Pb2VF8 (C2/m) | r2SCAN+U | electron effective mass: 43.00 m₀
triclinic Cl2CuO12Te4Zn4 (P-1) | DFT-r2SCAN | shortest Cu–O bond length: 1.89 Å | shortest Te–O bond length: 1.89 Å | shortest Zn–O bond length: 1.92 Å | shortest Zn–Cl bond length: 2.41 Å
hexagonal AgDyPb (P63mc) | DFT-r2SCAN | real relative permittivity (n² − k²) at 633 nm: 8.6 | imaginary part of the dielectric function at 633 nm: 31
monoclinic Cl6SrTiTl (Cc) | r2SCAN+U+rVV10 | electron effective mass: 12.00 m₀
orthorhombic GaHf2Zn3 (Fmmm) | DFT-r2SCAN | average volume of hafnium atoms by Bader partitioning: 15.5 Å³ | average volume of zinc atoms by Bader partitioning: 16.5 Å³ | average volume of gallium atoms by Bader partitioning: 18.8 Å³
C18H8CuF4N2O4 (P-1) | r2SCAN+rVV10 | V_zz(Cu): -8.17 ×10²¹ V/m² | asymmetry parameter of the electric field gradient at Cu: 0.14 | Cu NQCC (absolute value): 43.4 MHz | maximum copper nuclear quadrupole resonance (NQR) frequency: 21.8 MHz
triclinic C16H14BrNO2S2 (P-1) | r2SCAN+rVV10 | mean atomic volume: 11.1 Å3/atom
monoclinic K2MnS6U2 (C2/m) | r2SCAN+rVV10 | absolute local spin moment on Mn including SOC: 4.38 μB | absolute local spin moment on U including SOC: 1.81 μB | spin contribution to the total magnetic moment with SOC: 8.76 μB per formula unit
tetragonal Bi3Pd12Ti (P4/mmm) | DFT-r2SCAN | average net Bader charge per Ti atom: 1.59 e | average net Bader charge per Pd atom: -0.29 e | average net Bader charge per Bi atom: 0.63 e
RhPt9Zn2 (P4/mmm) | DFT-r2SCAN | theoretical band-gap energy (incl. SOC): 0.00 eV
orthorhombic rhodium vanadate (RhVO4) (Cmcm) | DFT-HSE06 | theoretical band gap E_g: 2.13 eV
hexagonal IrLi (P-6m2) | DFT-r2SCAN (remark: metallic, and in good metals electrons carry most of the heat) | κ_e (Wiedemann–Franz, 300 K): 73 W/m·K | bulk modulus divided by modulus of rigidity: 2.39 | speed of longitudinal sound waves: 4.43 km s⁻¹ | transverse speed of sound: 2.30 km s⁻¹ | v_m: 2.57 km s⁻¹ | Θ_D: 324 K | minimum lattice thermal conductivity: 0.90 W/m·K
TaFe2Ru (P4mm) | DFT-r2SCAN | interband imaginary permittivity ε″ at 0.5 eV: 37 | interband imaginary permittivity ε″ at 0.75 eV: 47 | interband imaginary permittivity ε″ at 1 eV: 63 | interband imaginary permittivity ε″ at 1.25 eV: 38 | interband imaginary permittivity ε″ at 1.5 eV: 35 | interband imaginary permittivity ε″ at 2 eV: 32
ZrP2O7 (Pnnm) | DFT-r2SCAN | energy separation ΔE to the next valence band: 0.00 eV
Er2Fe3Si5 (P4/mnc) | DFT-r2SCAN | shear modulus: 109 GPa | elastic modulus (E): 260 GPa | Poisson coefficient: 0.19 | density: 7.45 g/cm^3 | bulk modulus (K): 139 GPa | universal elastic anisotropy (A_U): 0.13
triclinic C14H13N5OZn (P-1) | r2SCAN+rVV10 | ΔE_hull: 234 meV per atom | energy of cohesion: 4.96 eV atom⁻¹ | density: 1.72 g/cm^3